First-principles data

crystal	system	theory	remark	result
Si	Gd_Si, chemical potentials referenced to the elemental phases	HSE06	the guest's 4f shell is frozen; not checked against measurements	E_form at the VBM (q = -1) 3.19 eV
amorphous SiO2 with 4.1 OH/nm²	reaction O-H* + Ru(EtCp)2 → O-Ru(EtCp)* + EtCpH (Ru(EtCp)2 = bis(ethylcyclopentadienyl)ruthenium) at a full inhibitor layer of methanesulfonic acid (bound by MeSO3H + OH* → CH3SO3* + H2O; 3.4 per nm²), A = 1.45 nm² per cell	ωB97M-V//r2SCAN+rVV10	not checked against measurements; one patch of a glass that a learned potential made; the slab has a lower form	reaction energy to the fully separated products, referenced to the separated reactants 1.55 eV
2H-Se2W	Na_W, chemical potentials referenced to the elemental phases	r2SCAN+rVV10 with HSE06 band edges	not checked against measurements	defect formation energy with EF halfway between the VBM and CBM 3.60 eV; most stable charge state with the Fermi level at midgap -1 e
GaN	Co_Ga, charge -1, spin 3/2, about C3v symmetry, nucleus: Ga with 4 N at 1.92 to 1.96 Å, 3.16 Å from the atom with the most spin, mean of 3 alike	HSE06	the isotropic part lacks core polarization	Fermi contact term for ⁶⁹Ga 1.89 MHz; anisotropic part (A∥ − a_iso)/2 of the ⁶⁹Ga hyperfine interaction 0.48 MHz
O₂Si-back-bonded Si dangling bond near the SiO2/Si(110) interface	1.4 Å into the amorphous SiO2 from interface 1, total charge +1, reaction: Si-H → bare Si + H in a nearby bond	r2SCAN	one path at one site in one model; the same calculation in HSE06 missed its lab check	energy of the transition state relative to the neutral passivated site alone and a hole at the valence edge of Si 2.90 eV; energy of the final state relative to the neutral passivated site alone and a hole at the valence edge of Si 2.39 eV
breakup of surface-bound CH3CH into surface-bound CH3C and H fragments on (021)-oriented, Si-terminated C49 TiSi2 (crystal axes chosen so that a < c < b)	-	harmonic transition-state theory on rev-vdW-DF2	this method missed its lab check on barriers	log10 of the forward rate constant in s⁻¹ at 200 °C 7.2; log10 of the forward rate constant in s⁻¹ at 300 °C 8.2; log10 of the forward rate constant in s⁻¹ at 400 °C 8.9; log10(k_rev/s⁻¹) at 300 °C, per site at unit coverages 4.4
bcc-Mo Σ11[1-10](332) STGB with N impurities	interstitial impurity, 1.07 impurity atoms per nm²	r2SCAN	-	minimum N–Mo separation 2.08 Å; Bader charge on the nitrogen solute -1.52 e; additional expansion perpendicular to the boundary plane vs. the clean boundary 0.03 Å
zircon-type HfO4Si	N_O–H_i, net charge 0 e	r2SCAN	such values missed their lab check, which had only other elements; the frozen core may make Hf's shifts 10 to 20% too large	initial-state Hf 4f core-level shift ΔEB with respect to the perfect crystal for the atom at 2.2 Å from the defect centre -0.17 eV; initial-state Hf 4f core-level shift ΔEB with respect to the perfect crystal for the atom at 2.4 Å from the defect centre -0.16 eV; initial-state Hf 4f core-level shift ΔEB with respect to the perfect crystal for the atom at 4.7 Å from the defect centre -0.08 eV